DFT results

* GeSi5C6 in P3m1: r2SCAN E_form -0.2 eV per atom
* Ag2HfBr2Cl4 in C2/m: rVV10 E_form -1.3 eV per atom
* CuIr2La2 in Immm: TM (remark: doubtful: it includes the strain energy of another functional's geometry) E_form -0.4 eV per atom
* Hg2CdSSe2 in Cmc2_1: TM (remark: doubtful: it includes the strain energy of another functional's geometry) E_form -0.3 eV per atom
* Ba2Co2RhAuB4 in C222: PBEsol E_form -0.2 eV per atom
* Nb5Mo3 in P4/mmm: mBEEF E_form -0.1 eV per atom
* Ti6HfAl in P-6m2: PET-MAD-S 1.6 (machine-learned potential) E_form -0.1 eV per atom
* TiZrCl6 in Fm-3m: SOGGA (remark: not the ground state; doubtful: it includes the strain energy of another functional's geometry) E_form -1.6 eV per atom